{"formula": "Mn₂Co₃Al", "sg": "Cmmm, orthorhombic", "xc": "GGA-PBEsol", "V/N [Å^3/atom]": 11.1}
{"formula": "AlSb", "sg": "F-43m", "case": "+2% uniaxial strain along [110], other dimensions held", "xc": "RS-DDH", "theoretical minimum direct band gap [eV]": 1.705, "experimental value": "AlSb (F-43m): smallest direct gap 2.22 eV (single crystal, 300 K, p-type, electroreflectance)"}
{"formula": "Ca₂Rh", "sg": "Fm3̄m, cubic", "xc": "r²SCAN", "remark": "without LO-TO splitting", "highest-frequency Γ mode without LO–TO splitting [cm^-1]": 200}
{"formula": "TaCoCu₄", "sg": "F4̄3m, cubic", "case": "in the unit cell of TaIrCu₄", "xc": "r²SCAN", "remark": "without LO-TO splitting", "highest-frequency Γ mode without LO–TO splitting [cm^-1]": 395}
{"formula": "K₄Ca₂Cd₂Bi₃Sb", "sg": "Fmm2, orthorhombic", "xc": "DFT-LDA", "remark": "doubtful", "direction-averaged hole mass m_h (harmonic mean) [mₑ]": 0.181}
{"formula": "In₂Ga₂As₃P", "sg": "C2, monoclinic", "xc": "r²SCAN+D3(BJ)", "energy of mixing ΔE_mix (reference states: InGaP₂ and InGaAs₂, both in space group I4̄2d) [meV/atom]": 2.899}
{"formula": "TiRu₇", "sg": "Fm3̄m, cubic", "xc": "BLYP", "ΔH_f [eV atom⁻¹]": -0.09}
{"formula": "rhombohedral lanthanum aluminate", "sg": "R3̄c, rhombohedral", "case": "(0001) in-plane biaxial strain of -4.5%, no out-of-plane cell relaxation", "xc": "r²SCAN", "static dielectric constant ε_0": 20.6, "experimental value": "unstrained LaAlO3 (perovskite, R-3c): static permittivity 23 (ceramic, at microwave frequency)"}
{"formula": "strontium zinc oxide", "sg": "R3̄m, rhombohedral", "case": "(101̄0)-plane biaxial strain: -1%", "xc": "GGA-PBEsol", "remark": "without LO-TO splitting", "highest-frequency Γ mode without LO–TO splitting [cm^-1]": 770}
{"formula": "SrCd₂Ag₃", "sg": "P6/mmm, hexagonal", "xc": "r²SCAN", "V/N [Å^3/atom]": 22.8}
{"formula": "BaPt₂B₂C", "sg": "I4/mmm, tetragonal", "xc": "GGA-PBEsol", "bulk elastic modulus [GPa]": 172}
{"formula": "ferruccite (sodium tetrafluoroborate)", "xc": "GGA-PBEsol", "remark": "without LO-TO splitting", "highest-frequency Γ mode without LO–TO splitting [cm^-1]": 1085}